Calculated properties

Lu on top of AlN(0001) by r2SCAN meta-GGA → energy per unit interface area 0.30 J/m^2
orthorhombic AlAuCe (Pnma, No. 62), 197Au Mössbauer parameters by r2SCAN meta-GGA → Mössbauer quadrupole splitting of gold 1.42 mm/s, V_zz(Au) 12.8 ×10²¹ V/m², Au quadrupolar asymmetry parameter η_Q 0.54
tetragonal InSr4Zn (P4/mmm, No. 123) by r2SCAN meta-GGA → total magnetic moment per atom 0.0 μB per atom
trigonal AuBiTe (P3m1, No. 156), 197Au Mössbauer parameters by r2SCAN+rVV10 → Mössbauer quadrupole splitting of gold 0.08 mm/s, V_zz(Au) 0.75 ×10²¹ V/m², Au quadrupolar asymmetry parameter η_Q 0.00
rhombohedral MnRh3Y2 (R-3m, No. 166) by r2SCAN with spin–orbit coupling → m_orb(Y) for M ∥ [0.50 1 −0.19] 0.003 μ_B, m_orb(Mn) for M ∥ [0.50 1 −0.19] 0.014 μ_B, Y orbital moment for magnetization along the a axis 0.003 μ_B, Mn orbital moment for magnetization along the a axis 0.020 μ_B, Rh orbital moment for magnetization along the a axis 0.007 μ_B
La4Zr3O12 (P1), Hf on La's site, site 1a at 0.56 0.09 0.26, in the growth that favours it most by r2SCAN with HSE06 band edges → defect formation energy at the valence band maximum (q = 0) 0.87 eV
a-Sc0.9Ta0.1O1.6 deposited on InGaAs2 by r2SCAN meta-GGA (remark: a learned potential made the glass; this method failed its lab check) → dielectric film density 4.354 g/cm^3, high-frequency dielectric constant of the insulator 4.284
tetragonal F6HgK2Pb (P4mm, No. 99) by r2SCAN meta-GGA → V_zz(Hg) 5.89 ×10²¹ V/m², Hg quadrupolar asymmetry parameter η_Q 0.00, Hg quadrupolar coupling magnitude 55.1 MHz, highest-frequency Hg NQR line 27.6 MHz
tetragonal Al2Fe2IrRuTi2 (P-4m2, No. 115) by r2SCAN meta-GGA → Al quadrupolar asymmetry parameter η_Q 0.16
hexagonal Co3Ir (P63/mmc, No. 194) by r2SCAN meta-GGA → Ir quadrupolar coupling magnitude 5.75 MHz, highest-frequency Ir NQR line 2.87 MHz
orthorhombic NiPtRuV (Pmmm, No. 47) by r2SCAN with spin–orbit coupling → orbital magnetic moment of ruthenium with spins along the b axis 0.047 μ_B, orbital magnetic moment of platinum with spins along the b axis 0.045 μ_B
monoclinic LiNp2S6Tl3 (C2/m, No. 12) by r2SCAN+rVV10 → average Bader charge of Li 0.91 e, average Bader charge of Tl 0.60 e, average Bader charge of Np 2.02 e, average Bader charge of S -1.13 e
cubic LuN (Fm-3m, No. 225), holes by HSE06 with spin–orbit coupling → maximum power factor per unit relaxation time (PF/τ) for Seebeck magnitudes ≥ 100 μV/K at 300 K 6.1 ×10¹⁰ W/(m K² s), maximum power factor per unit relaxation time (PF/τ) for Seebeck magnitudes ≥ 100 μV/K at 600 K 26 ×10¹⁰ W/(m K² s)
tetragonal AuGa3Ge4Sr2 (P-4m2, No. 115) by r2SCAN meta-GGA → V_zz(Au) -7.45 ×10²¹ V/m², Au quadrupolar asymmetry parameter η_Q 0.00
monoclinic B2Ca2O5 (P21/c, No. 14), n-type conduction by r2SCAN with spin–orbit coupling → 900 K Seebeck coefficient when doped to 1e+20 carriers per cubic centimeter -175 μV/K
monoclinic C3Cr2Y2 (C2/m, No. 12) by r2SCAN meta-GGA → first-neighbor distance r(Cr–C) 1.97 angstrom, first-neighbor distance r(Y–C) 2.42 angstrom
trigonal AgBa3S9U2 (P3m1, No. 156) by r2SCAN+rVV10 → barycentre of the filled part of the U 5f band referenced to the valence band edge E_v -1.34 eV, electron occupation of the 3p subshell per sulfur atom 4.7, barycentre of the filled part of the S 3p band referenced to the valence band edge E_v -2.36 eV
monoclinic Br4HgSnTl2 (C2/m, No. 12) by r2SCAN+rVV10 → Tl quadrupolar asymmetry parameter η_Q 0.19, V_zz(Hg) -3.28 ×10²¹ V/m², Hg quadrupolar asymmetry parameter η_Q 0.63, Hg quadrupolar coupling magnitude 30.7 MHz, highest-frequency Hg NQR line 16.3 MHz
I4/mmm La2BiO2(103) on I41md TaP(001) by r2SCAN+rVV10 (remark: the work of separation and contact potential missed their lab checks) → work of separation 0.86 J/m^2, contact potential difference (CPD) -0.82 eV
orthorhombic AuBaGeSi2Sr (Fmmm, No. 69), 197Au Mössbauer parameters by r2SCAN meta-GGA → Mössbauer quadrupole splitting of gold 4.19 mm/s, V_zz(Au) 39.1 ×10²¹ V/m², Au quadrupolar asymmetry parameter η_Q 0.24
Y3C2 (P-3m1) by r2SCAN+rVV10 → electronic density of states at the Fermi level N(E_F) 0.13 per eV per atom, γ_bare 1.55 mJ/(mol K²)
tetragonal O4TiZn2 (P4322, No. 95), interstitial H by DD-RSH-CAM → transition level ε(+/0) measured down from the CBM 1.12 eV, transition level ε(0/-) measured down from the CBM 0.12 eV
orthorhombic Ba4GePt3 (Pmm2, No. 25) by r2SCAN meta-GGA → Ge quadrupolar asymmetry parameter η_Q 0.73
cubic BaO3Sn, Sn self-interstitial by r2SCAN with HSE06 band edges (remark: further charges may be stable) → transition level ε(4+/3+) measured down from the CBM 0.86 eV, transition level ε(2+/+) measured from the VBM 2.48 eV
orthorhombic CoNbNiRh (Pmmm, No. 47) by r2SCAN with spin–orbit coupling → magnetic anisotropy energy density 0.19 MJ/m³, E_MCA 0.061 meV per magnetic atom
Fe3NiPt4 (Pmma) by r2SCAN with spin–orbit coupling → magnetic anisotropy energy density 1.12 MJ/m³, E_MCA 0.19 meV per magnetic atom, magnetic anisotropy field H_K 2.2 T, κ (magnetic hardness) 0.93, theoretical (BH)_max 322 kJ/m³
monoclinic AuPd2Pt4 (C2/m, No. 12), 197Au Mössbauer parameters by r2SCAN meta-GGA → Mössbauer quadrupole splitting of gold 0.18 mm/s, V_zz(Au) 1.69 ×10²¹ V/m², Au quadrupolar asymmetry parameter η_Q 0.01
orthorhombic Cr5Ga (Cmmm, No. 65) by r2SCAN meta-GGA (remark: may be wrong, to judge by measurements) → antiferromagnetic ordering temperature 3170 K, mean-field ordering temperature 4400 K, Curie-Weiss temperature θ_CW -5090 K, magnon bandwidth 931 meV, maximum magnon velocity v_max 200 km s⁻¹
rhombohedral Ga7Se10 (R32, No. 155) by r2SCAN with spin–orbit coupling (remark: The holes are so heavy that they may hop rather than move in bands, which the calculation assumes) → thermoelectric power of the undoped crystal at 900 K with density-of-states scattering -1027 μV/K
ε-InSe (P-6m2) by r2SCAN+rVV10 and r2SCAN → hole polaron effective mass 0.29 m_e
trigonal O6SbScTi (P-31c, No. 163), Nb substituting for Ti by DD-RSH-CAM → transition level ε(+/0) measured down from the CBM 1.21 eV, transition level ε(0/-) measured down from the CBM 0.45 eV
monoclinic CdSeO4·H2O (P21/c, No. 14), evaluated at temperature T = 300 K by r2SCAN meta-GGA → C_v-weighted anharmonic phonon linewidth as % of frequency 3.3